HgI2-type ZnCl2, free carriers (electrons) / r²SCAN with spin–orbit coupling / highest power factor over relaxation time (300 K): 2.6 ×10¹⁰ W/(m K² s) / highest power factor over relaxation time (600 K): 7.0 ×10¹⁰ W/(m K² s) / highest power factor over relaxation time (900 K): 13 ×10¹⁰ W/(m K² s)
orthorhombic cesium gallium antimonide (Cs2GaSb2) in Pnma / r²SCAN+rVV10 / rms displacement at 298 K (Sb, a): 0.134 Å / rms displacement at 298 K (Sb, b): 0.177 Å / rms displacement at 298 K (Sb, c): 0.127 Å